Calculated properties

DFT (PBEsol) predicts that Mg3CuAg4 (space group #21) has a theoretical density of 7.106 g/cm^3, an average nearest-neighbour interatomic distance of 2.747 Å, a cell parameter a of 5.549 Å, a b-axis lattice constant of 8.549 Å, a lattice parameter c of 5.595 Å and a mean bond length at the Cu site for 12-fold coordination of 2.857 Å.